Calculated properties

## reaction MoCp2* + H* → Mo(Cp)* + CpH* on Mo(110)
RPBE//rev-vdW-DF2 results
remark: the saddle is only one stage's, and another may be higher; DFT didn't follow the whole path
ETS − EIS, with the reactants adsorbed separately as the initial state: 1.45 eV

## hydroxylated (0001) face of hexagonal wurtzite ZnO with OH in bridging positions at 5.6 groups per nm², reaction Hf(NMe2)4 → Hf(NMe2)3* + NMe2* (with further changes of bonds; Hf(NMe2)4 = tetrakis(dimethylamido)hafnium), 10 Pa gas pressure, 1.08 nm² cell
transition-state theory on rev-vdW-DF2//r²SCAN+rVV10 results
remark: this method missed its lab check on sticking probabilities; crowded by its periodic images; includes a rearrangement of the surface; the polar slab has an unscreened field; the saddle may be that of another motion; with estimated vibrations
Arrhenius Ea of the reaction from the adsorbed state at 250 °C: 0.31 eV
decadic logarithm of the rate coefficient in s⁻¹ for reaction out of the adsorbed state at 250 °C: 9.4

## thermal atomic layer deposition of Ru on Ru(10-15) using Ru(EtCp)2 and O2, doses: 10 Pa for 2 s then 100 Pa for 10 s, with 5 s purges
a mean-field microkinetic model on rev-vdW-DF2 (worse than guessing on published processes) results
remark: this model missed its lab check; every site acts as a step edge in the model; the precursor already loosens a ligand as it lands; the model has no sink for the precursor's carbon, so any that stays limits growth; saturation is unsure, as dense layers rebuild the surface; self-limited growth
net growth per cycle (GPC) of Ru at 200 °C: 1.5 atoms/nm²
net growth per cycle (GPC) of Ru at 300 °C: 1.6 atoms/nm²
net growth per cycle (GPC) of Ru at 400 °C: 1.9 atoms/nm²

## amorphous SiO2 with a methylated surface, used as a model of SiOCH, having 2.8 Si-CH3 and 1.4 OH per square nanometer, 1-hexene adsorbed, surface cell area 1.45 nm²
transition-state theory on optB88-vdW//r²SCAN+rVV10 results
remark: not checked against measurements; one patch of a glass that a learned potential made; the slab may have a lower form
activation energy of non-dissociative desorption at 250 °C (Arrhenius): 0.75 eV
base-10 logarithm of the rate constant for desorption of the intact molecule in s⁻¹ at 150 °C: 8.1
base-10 logarithm of the rate constant for desorption of the intact molecule in s⁻¹ at 250 °C: 9.9
base-10 logarithm of the rate constant for desorption of the intact molecule in s⁻¹ at 350 °C: 11.0
base-10 logarithm of the rate constant for desorption of the intact molecule in s⁻¹ at 450 °C: 11.8

## 4H-carborundum (space group P6_3mc), Au at an interstitial site (Au_i), total magnetic moment 1 μB for q = 0 and 0 μB for q = -1, metastable configuration at q = 0
HISS results
remark: one charge is never the lowest (negative U); this method missed its lab check
acceptor ionization energy (-/0): 2.52 eV
(-/0) acceptor level below the conduction band: 1.16 eV

## Ge(100)-(2×1) with coadsorbed OH and H (one pair per dimer, all OH along one edge of the dimer row), band of the Ge-O stretch of O bonded to Ge and Hf (mixed with the Hf-O stretch of O bonded to Ge and Hf; one mode per cell) at the reacting site after the step O-H* + HfCl4 → O-HfCl3* + HCl, 1.3 nm² surface cell
rev-vdW-DF2 results
remark: not checked against measurements; the product may have lower forms
IR intensity per cell from the dynamic dipole normal to the surface: 1.6 km/mol

## splitting of chemisorbed TaCl3 into adsorbed TaCl2 and a chlorine adatom on Si-terminated TaSi2(10-12)
rev-vdW-DF2 results
remark: this method puts whole depositions too far uphill; the surface itself rearranges
reaction energy relative to isolated adsorbed species, without coadsorbate interactions: -0.04 eV

## one Sb atom on a perfect, vacancy-free 1T-ZrS2 ML sheet (freestanding)
RPBE on r²SCAN+rVV10 geometries results
remark: the same calculation in r2SCAN+rVV10 missed its lab check; may not be converged
binding energy at the most stable site, relative to the free atom (positive = bound): 0.23 eV
relative energy of the permeation transition state (reference: isolated atom): 2.31 eV

## h-boron nitride, O atom occupying a N lattice site (O_N), at the measured lattice, charge 0, spin 1/2, about Cs symmetry, nucleus: N with 3 B at 1.44 Å, 3.16 Å from the atom with the most spin
DD-PBE0 on HSE06 geometries results
isotropic ¹⁴N hfcc: 10.8 MHz
¹⁴N anisotropic hyperfine constant b (A∥ = a + 2b): 1.57 MHz
e²Qq/h (¹⁴N): -0.23 MHz
integrated spin magnetization in the atom's Voronoi volume: 0.043 electrons

## nickel monoaluminide (space group Pm-3m), Co atom occupying a Ni lattice site (Co_Ni), Δμi ≤ 0 and vacancy E_f ≥ 0 as the only bounds on the rich limits, no limits from other compounds
r2SCAN meta-GGA results
remark: not checked against measurements
dissolution energy of Co from bulk Co (Ni-rich): 0.29 eV
dissolution energy of Co from bulk Co (Al-rich): -0.77 eV

## a free-standing (001) film of 6 cation layers cut from monoclinic (P21/c) HfO2, 2×1 cell, bare, doped with 2 N for O and 1 O vacancy per 53 Å² cell, dopants in the second cation layer
r²SCAN+rVV10 results
remark: this method missed its lab check
dopant segregation energy with respect to the film centre (negative if favourable): -0.02 eV per N

## amorphous oxide with a metal composition of In:Ga:Zn = 3:1:1, In atom (bonded to 4 O and 1 H; to 5 O without the defect; 1.97 Å from the defect) at an O vacancy holding one H (charge +1; as H on metal; the missing O was bonded to 2 In and 2 Zn; nearest metals Zn at 1.8 Å, In at 2.2 Å, Zn at 2.6 Å, In at 3.1 Å and Ga at 3.1 Å)
LAK on r²SCAN geometries results
remark: such values missed their lab check, which had only other elements; a learned potential made the glass
¹¹⁵In nuclear quadrupole coupling constant (C_Q): 371 MHz

## a-InGaZnO4, Zn atom (bonded to 4 O; 3.99 Å from the defect) at interstitial H (charge +1; as a hydroxyl; nearest metals Ga at 2.5 Å, In at 2.6 Å, In at 2.7 Å, In at 2.9 Å and Ga at 2.9 Å)
r2SCAN meta-GGA results
remark: such values missed their lab check; a learned potential made the glass; includes a lasting rearrangement of the glass
zinc-67 quadrupolar coupling C_Q: 13.1 MHz
asymmetry ηQ of the quadrupole coupling tensor: 0.49

## C2H4* → CH2CH* + H* on Ir(111) precovered with 3.9 CH3C/nm², supercell area of 1.03 nm²
RPBE//rev-vdW-DF2 results
activation energy from the adsorbed reactant: 0.57 eV
Ea,rev (from separately adsorbed products): 0.59 eV
difference in gas-referenced transition-state energy between the covered and clean surfaces (covered − clean): 0.63 eV

## β-ZrF4(100) slab, reaction Zr* + 4 F* + 4 Sn(acac)2(g) → Zr vacancy + Zr(acac)4(g) + 4 SnF(acac)(g) at a top Zr atom (originally bonded to 6 F), 1.54 nm² supercell
rev-vdW-DF2//r²SCAN+rVV10 results
remark: r2SCAN+rVV10 missed its lab check on which materials etch
overall reaction energy per removed atom: 1.96 eV

## CH4_ad → CH3_ad + H_ad on Al-terminated γ-TiAl (110)
harmonic transition-state theory on optB88-vdW//rev-vdW-DF2 results
remark: the same calculation in rev-vdW-DF2 missed its lab check on barriers; a lower minimum than the products' lies just after the saddle
log10 of the reverse rate constant in s⁻¹ at 300 °C, per site at unit coverages: 0.0